First-principles data

When an O atom (bonded to 1 In, 1 Ga and 2 Zn; 2.84 Å from the defect) at an O vacancy holding one H (charge -1; as H on metal; the missing O was bonded to 1 In, 1 Ga and 2 Zn; nearest metals Zn at 1.9 Å, Ga at 1.9 Å, In at 2.2 Å, Zn at 2.3 Å and Zn at 3.4 Å) in amorphous In-Ga-Zn oxide (In:Ga:Zn = 5:1:6) is calculated with HSE06 on r²SCAN geometries (remark: such values missed their lab check; a learned potential made the glass; it may ionize in a larger cell; metals trap two of the electrons, and in HSE06 such forms are almost never as stable as charge +1), the ¹⁷O quadrupolar coupling constant C_Q is 4.45 MHz.
When the reaction Hacac → acac* + H* (by O-H scission; Hacac = acetylacetone (enol)) on amorphous Al2O3 with 7.2 OH per nm² (1.11 nm² cell) is calculated with HSE06-D3(BJ)//r²SCAN+rVV10 (remark: not checked against measurements; one patch of a glass that a learned potential made; the slab has a lower form), the annealed-surface reaction energy, separated reactants to adsorbed products is -1.09 eV.
We ran r²SCAN+rVV10//rev-vdW-DF2 on the reaction AlCpCl2* → AlCl2* + (Cp)* on Al-terminated γ-TiAl(110) (remark: the same calculation in rev-vdW-DF2 missed its lab check; the slab's lower magnetic state isn't used) and found that its Ea from the adsorbed reactant is 0.43 eV and its energy of the activated complex relative to the reactant in the gas phase is -1.60 eV.
When gaseous Rh(CO)(PH3) (name: carbonyl(phosphine)rhodium) is calculated with binary-encounter-Bethe (BEB) theory on Hartree-Fock orbitals with an ωB97M-V threshold (remark: not checked against measurements; Hartree-Fock's electronic state may differ from DFT's), the electron-impact total ionization cross section (TICS) at 8 eV is 0.0859 Å², the electron-impact total ionization cross section (TICS) at 10 eV is 0.503 Å², the electron-impact total ionization cross section (TICS) at 12 eV is 1.25 Å², the electron-impact total ionization cross section (TICS) at 15 eV is 2.68 Å², the electron-impact total ionization cross section (TICS) at 20 eV is 5.38 Å² and the electron-impact total ionization cross section (TICS) at 30 eV is 9.29 Å².
We ran ωB97M-V/SMD//B3LYP-D4 with 12 explicit outer waters on [MnO4]2- in aqueous media (tetrahedral, doublet) and found that its average total IAO charge on the outer-sphere water molecules is -0.51 e.
We ran DFT (LDA) on wz-AlN with O impurities on 6.25% of anion lattice sites, compensated by vacancies on 2.08% of cation lattice sites (σ = 0, Al47N45O3 supercell, monodomain) (remark: the same calculation in r2SCAN+rVV10 missed its lab check) and found that its d33 is 6.3 pm/V, its d31 is -2.7 pm/V, its d15 is -3.3 pm/V and its d33,f of a substrate-clamped film along the c axis is 4.57 pm/V.
When a Re-on-Si substitution in beta-silicon nitride (M_tot = 0 μ_B at q = -1, M_tot = 1 μ_B at q = -2, metastable state at q = -2) is calculated with DFT (r2SCAN) (remark: one charge is never the lowest (negative U); such values missed their lab check), the emission FWHM at 0 K for hole capture in charge state -2 is 0.48 eV.
We ran harmonic transition-state theory on r²SCAN+rVV10//rev-vdW-DF2 on the elementary step Al(CH3)BrCl* + * → Al(CH3)Cl* + Br* on Al3Ti(110) with Al termination (remark: the same calculation in rev-vdW-DF2 missed its lab check on barriers) and found that its base-10 logarithm of the forward reaction rate constant in s⁻¹ at 200 °C is 11.0, its base-10 logarithm of the forward reaction rate constant in s⁻¹ at 300 °C is 11.3, its base-10 logarithm of the forward reaction rate constant in s⁻¹ at 400 °C is 11.5, its log10 of the reverse rate coefficient in s⁻¹ per surface site at 300 °C, for unit coverages of the reacting species is 12.2 and its log10 of the reactive uptake coefficient per gas-surface collision at T = 300 °C is 0.0.